Task: estimate the r2SCAN + T-matrix and Boltzmann transport result for Ni_Si in 3C-silicon carbide (net charge +2 per defect, number density 1 x 10^20/cm^3, scattering by free charge carriers excluded) (remark: this method missed its lab check on dopants that give free carriers; may not be converged in the phonon mesh).
Answer: lattice thermal conductivity κ_L at 300 K in the mass-only approximation for defect scattering 311 W/m-K

Q: What does PBEsol (partly with r2SCAN force constants) + T-matrix and Boltzmann transport give for Te on Ge's site in diamond-cubic Ge (Fd-3m) (charge +2, no free-carrier scattering) (remark: the same calculation in r2SCAN missed its lab check on dopants that give free carriers; from a small supercell, whose images affect the defect strongly; the host's gap nearly or wholly closes in this functional)?
A: The lattice thermal conductivity at 300 K for a defect concentration of 1 × 10¹⁷ cm⁻³ is 49.9 W/m-K, the phonon thermal conductivity at 300 K and a defect density of 1 × 10¹⁸ cm⁻³ is 49.7 W/m-K, the lattice thermal conductivity at 300 K for a defect concentration of 1 × 10¹⁹ cm⁻³ is 47.6 W/m-K, the lattice thermal conductivity (LTC) with 1 × 10^20 defects/cm^3 at T = 300 K is 37.2 W/m-K and the phonon thermal conductivity at 300 K and a defect density of 1 × 10²¹ cm⁻³ is 19.0 W/m-K.

Task: estimate the r2SCAN + T-matrix and Boltzmann transport result for P_Zn in indium gallium zinc oxide (R3m, #160) (modeled as ordered, q = +3 defects at 1E20/cm³, no phonon scattering by electrons or holes) (remark: this method missed its lab check on dopants that give free carriers; the defect's scattering is probably a little low; the real, disordered material conducts heat much less well).
Answer: κ_L (⊥ c, 300 K) 18.1 W/m-K and phonon thermal conductivity parallel to the c-axis at T = 300 K 13.6 W/m-K

Q: What does HSE06 (partly with r2SCAN force constants) + T-matrix and Boltzmann transport give for the Ga vacancy in gallium(III) nitride (charge state -3, free-carrier scattering neglected, defect concentration 1 × 10²⁰ cm⁻³, directionally averaged) (remark: the same calculation in r2SCAN missed its lab check on dopants that give free carriers; the defect's scattering is probably a little low; a lower structure may have been missed; this charge state may not be the stable one)?
A: The κ_ph at 300 K for a 20 nm phonon-boundary scattering length is 14.2 W/m-K, the κ_ph at 300 K for a 100 nm phonon-boundary scattering length is 27.2 W/m-K and the κ_ph at 300 K for a 1000 nm phonon-boundary scattering length is 48.7 W/m-K.

Q: What does PBEsol (partly with r2SCAN force constants) + T-matrix and Boltzmann transport give for As_Zr in monoclinic zirconium dioxide (charge state -1, free-carrier scattering neglected, defect concentration 1 × 10²⁰ cm⁻³, directionally averaged) (remark: the same calculation in r2SCAN missed its lab check on dopants that give free carriers; the defect's scattering is probably a little low; the host's anharmonic force constants fit less well than usual)?
A: The lattice thermal conductivity κ_L at 300 K including only the force-constant perturbation of the defect is 9.69 W/m-K.

Q: What does PBEsol (partly with r2SCAN force constants) + T-matrix and Boltzmann transport give for La_C in cubic diamond (carbon) (charge state +1, free-carrier scattering neglected) (remark: the same calculation in r2SCAN missed its lab check on dopants that give free carriers; from a small supercell, whose images affect the defect strongly)?
A: The lattice thermal conductivity at 300 K for a defect concentration of 1 × 10¹⁷ cm⁻³ is 2280 W/m-K, the phonon thermal conductivity at 300 K and a defect density of 1 × 10¹⁸ cm⁻³ is 2060 W/m-K, the lattice thermal conductivity at 300 K for a defect concentration of 1 × 10¹⁹ cm⁻³ is 1270 W/m-K and the lattice thermal conductivity (LTC) with 1 × 10^20 defects/cm^3 at T = 300 K is 372 W/m-K.

Q: What does HSE06 (partly with r2SCAN force constants) + T-matrix and Boltzmann transport give for Rh_Mg in magnesia (net charge +1 per defect, number density 1 x 10^20/cm^3, scattering by free charge carriers excluded) (remark: the same calculation in r2SCAN missed its lab check on dopants that give free carriers; the defect's scattering is probably a little low)?
A: The lattice thermal conductivity κ_L at 300 K including only the force-constant perturbation of the defect is 51.7 W/m-K.

Task: estimate the HSE06 (partly with r2SCAN force constants) + T-matrix and Boltzmann transport result for B_i in zinc-blende GeSi (F-43m, #216) (modeled as ordered, q = +1 defects at 1E20/cm³, no phonon scattering by electrons or holes) (remark: the same calculation in r2SCAN missed its lab check on dopants that give free carriers; from a small supercell, whose images affect the defect strongly; the real, disordered material conducts heat much less well).
Answer: κ_L (300 K, massless defect, IFC perturbation only) 84.7 W/m-K

Q: What does HSE06 (partly with r2SCAN force constants) + T-matrix and Boltzmann transport give for B on N's site in wurtzite AlN (P63mc) (charge +4, B relaxed off the site, like an interstitial beside a vacancy, no free-carrier scattering, 1e20 defects/cm³, averaged over directions) (remark: the same calculation in r2SCAN missed its lab check on dopants that give free carriers)?
A: The lattice thermal conductivity κ_L at 300 K in the mass-only approximation for defect scattering is 338 W/m-K.

Q: What does PBEsol (partly with r2SCAN force constants) + T-matrix and Boltzmann transport give for O_As in aluminum arsenide (off-centre O configuration, q = +1, n_def = 1 × 10^20 cm^-3, phonon–electron scattering omitted) (remark: the same calculation in r2SCAN missed its lab check on dopants that give free carriers; the defect's scattering is probably a little low)?
A: The lattice thermal conductivity κ_L at 300 K including only the force-constant perturbation of the defect is 26.4 W/m-K.

Task: estimate the HSE06 (partly with r2SCAN force constants) + T-matrix and Boltzmann transport result for Zr_B in zinc-blende boron arsenide (off-centre Zr configuration, q = +1, n_def = 1 × 10^20 cm^-3, phonon–electron scattering omitted) (remark: the same calculation in r2SCAN missed its lab check on dopants that give free carriers; from a small supercell, whose images affect the defect strongly).
Answer: lattice thermal conductivity κ_L at 300 K in the mass-only approximation for defect scattering 194 W/m-K and lattice thermal conductivity κ_L at 300 K including only the force-constant perturbation of the defect 119 W/m-K

Task: estimate the HSE06 (partly with r2SCAN force constants) + T-matrix and Boltzmann transport result for As on O's site in wurtzite BeO (P63mc) (charge -1, no free-carrier scattering, 1e20 defects/cm³, averaged over directions) (remark: the same calculation in r2SCAN missed its lab check on dopants that give free carriers; the change in the bonds probably reaches beyond the atoms calculated).
Answer: lattice thermal conductivity κ_L at 300 K in the mass-only approximation for defect scattering 193 W/m-K

Q: What does PBEsol (partly with r2SCAN force constants) + T-matrix and Boltzmann transport give for C_Al in cubic aluminium phosphide (net charge +1 per defect, number density 1 x 10^20/cm^3, scattering by free charge carriers excluded) (remark: the same calculation in r2SCAN missed its lab check on dopants that give free carriers)?
A: The lattice thermal conductivity κ_L at 300 K in the mass-only approximation for defect scattering is 75.5 W/m-K.

Q: What does r2SCAN + T-matrix and Boltzmann transport give for S_Si in silicon (net charge +2 per defect, number density 1 x 10^20/cm^3, scattering by free charge carriers excluded) (remark: this method missed its lab check on dopants that give free carriers)?
A: The κ_ph at 300 K for a 20 nm phonon-boundary scattering length is 15.2 W/m-K, the κ_ph at 300 K for a 100 nm phonon-boundary scattering length is 33.6 W/m-K and the κ_ph at 300 K for a 1000 nm phonon-boundary scattering length is 64.2 W/m-K.

Task: estimate the r2SCAN + T-matrix and Boltzmann transport result for Er_Si in β-silicon nitride (P63/m, #176) (charge state -1, free-carrier scattering neglected, directionally averaged) (remark: this method missed its lab check on dopants that give free carriers; the defect's scattering is probably a little low; this method makes the pure crystal's conductivity far too high).
Answer: lattice thermal conductivity at 300 K for a defect concentration of 1 × 10¹⁷ cm⁻³ 203 W/m-K, phonon thermal conductivity at 300 K and a defect density of 1 × 10¹⁸ cm⁻³ 188 W/m-K, lattice thermal conductivity at 300 K for a defect concentration of 1 × 10¹⁹ cm⁻³ 130 W/m-K and lattice thermal conductivity (LTC) with 1 × 10^20 defects/cm^3 at T = 300 K 49.1 W/m-K

Q: What does r2SCAN + T-matrix and Boltzmann transport give for interstitial C in BN (F-43m) (charge +1, 1 unpaired electron, no free-carrier scattering, 1e20 defects/cm³) (remark: this method missed its lab check on dopants that give free carriers; the defect's scattering is probably a little low; leaves out scattering by the defect's spin or reorientation)?
A: The κ_L (300 K, massless defect, IFC perturbation only) is 407 W/m-K.

Q: What does r2SCAN + T-matrix and Boltzmann transport give for Cd_Al in sapphire (aluminum oxide) (net charge -1 per defect, number density 1 x 10^20/cm^3, scattering by free charge carriers excluded) (remark: this method missed its lab check on dopants that give free carriers; the defect's scattering is probably a little low; may not be converged in the phonon mesh)?
A: The κ_L (⊥ c, 300 K) is 27.6 W/m-K and the phonon thermal conductivity parallel to the c-axis at T = 300 K is 28.7 W/m-K.

Q: What does r2SCAN + T-matrix and Boltzmann transport give for the O vacancy in beta-gallium(III) oxide (C2/m, #12) (O site, CN = 4, q = +2, no phonon-carrier scattering, directional avg.) (remark: this method missed its lab check on dopants that give free carriers; the defect's scattering is probably a little low; a lower structure may have been missed; this charge state may not be the stable one)?
A: The lattice thermal conductivity at 300 K for a defect concentration of 1 × 10¹⁷ cm⁻³ is 18.7 W/m-K, the phonon thermal conductivity at 300 K and a defect density of 1 × 10¹⁸ cm⁻³ is 18.7 W/m-K, the lattice thermal conductivity at 300 K for a defect concentration of 1 × 10¹⁹ cm⁻³ is 18.2 W/m-K, the lattice thermal conductivity (LTC) with 1 × 10^20 defects/cm^3 at T = 300 K is 15.2 W/m-K and the phonon thermal conductivity at 300 K and a defect density of 1 × 10²¹ cm⁻³ is 8.30 W/m-K.

Q: What does HSE06 (partly with r2SCAN force constants) + T-matrix and Boltzmann transport give for As on O's site in bixbyite In2O3 (Ia-3) (charge +1, As relaxed off the site, no free-carrier scattering) (remark: the same calculation in r2SCAN missed its lab check on dopants that give free carriers; the defect's scattering is probably a little low)?
A: The lattice thermal conductivity at 300 K for a defect concentration of 1 × 10¹⁷ cm⁻³ is 12.7 W/m-K, the phonon thermal conductivity at 300 K and a defect density of 1 × 10¹⁸ cm⁻³ is 12.7 W/m-K, the lattice thermal conductivity at 300 K for a defect concentration of 1 × 10¹⁹ cm⁻³ is 12.2 W/m-K and the lattice thermal conductivity (LTC) with 1 × 10^20 defects/cm^3 at T = 300 K is 9.48 W/m-K.

Task: estimate the r2SCAN + T-matrix and Boltzmann transport result for Cl_O in rutile germania (charge state +1, free-carrier scattering neglected, defect concentration 1 × 10²⁰ cm⁻³, directionally averaged) (remark: this method missed its lab check on dopants that give free carriers; the defect's scattering is probably a little low; rough, as an atom is too loosely held to be harmonic).
Answer: lattice thermal conductivity κ_L at 300 K including only the force-constant perturbation of the defect 42.0 W/m-K

Q: What does HSE06 (partly with r2SCAN force constants) + T-matrix and Boltzmann transport give for Ta on Sn's site in rutile SnO2 (P42/mnm) (charge +1, no free-carrier scattering, 1e20 defects/cm³, averaged over directions) (remark: the same calculation in r2SCAN missed its lab check on dopants that give free carriers; the defect's scattering is probably a little low)?
A: The lattice thermal conductivity κ_L at 300 K including only the force-constant perturbation of the defect is 42.2 W/m-K.

Task: estimate the HSE06 (partly with r2SCAN force constants) + T-matrix and Boltzmann transport result for Be_In in indium(III) phosphide (net charge -1 per defect, number density 1 x 10^20/cm^3, scattering by free charge carriers excluded) (remark: the same calculation in r2SCAN missed its lab check on dopants that give free carriers; the defect's scattering is probably a little low).
Answer: lattice thermal conductivity κ_L at 300 K including only the force-constant perturbation of the defect 48.7 W/m-K

Q: What does PBEsol (partly with r2SCAN force constants) + T-matrix and Boltzmann transport give for Li on Ga's site in zinc-blende GaAs (F-43m) (charge -2, no free-carrier scattering) (remark: the same calculation in r2SCAN missed its lab check on dopants that give free carriers; the defect's scattering is probably a little low; the change in the bonds probably reaches beyond the atoms calculated; from a small supercell, whose images affect the defect strongly)?
A: The lattice thermal conductivity at 300 K for a defect concentration of 1 × 10¹⁷ cm⁻³ is 35.9 W/m-K, the phonon thermal conductivity at 300 K and a defect density of 1 × 10¹⁸ cm⁻³ is 35.4 W/m-K, the lattice thermal conductivity at 300 K for a defect concentration of 1 × 10¹⁹ cm⁻³ is 31.8 W/m-K, the lattice thermal conductivity (LTC) with 1 × 10^20 defects/cm^3 at T = 300 K is 19.6 W/m-K and the phonon thermal conductivity at 300 K and a defect density of 1 × 10²¹ cm⁻³ is 7.76 W/m-K.

Task: estimate the HSE06 (partly with r2SCAN force constants) + T-matrix and Boltzmann transport result for In_Hf in monoclinic hafnia (charge state -1, free-carrier scattering neglected, defect concentration 1×10²⁰ cm⁻³, lattice parameters a < b < c) (remark: the same calculation in r2SCAN missed its lab check on dopants that give free carriers; the defect's scattering is probably a little low; the host's anharmonic force constants fit less well than usual).
Answer: κ_ph (∥ a, 300 K) 12.8 W/m-K, lattice contribution to the thermal conductivity along [010] at 300 K 13.6 W/m-K and lattice thermal conductivity κ_L along c* at 300 K 10.9 W/m-K